formula	system	theory	remark	⁶⁹Ga isotropic hyperfine coupling [MHz]	Ga-69 dipolar hyperfine constant A$_{dip}$ (A∥ = A$_{iso}$ + 2A_dip) [MHz]
gallium nitride	F–B defect pair (F$_\text{i}$–B$_\text{Ga}$), charge 0, spin 1/2, about Cs symmetry, nucleus: Ga with 4 N at 1.90 to 1.96 Å, 4.41 Å from the atom with the most spin, mean of 2 alike	HSE06	the isotropic part lacks core polarization	21.8	3.28